First-principles data

Q: What does PBEsol give for O diffusion along the Σ3 (112)[1-10] symmetric tilt grain boundary in fcc Rh (remark: the same calculation in r2SCAN missed its lab check)?
A: The relative stability of substitutional O (energy above the lowest-energy O state there) is 0.84 eV and the energy difference between interstitial O and the most stable state of O there is 0.00 eV.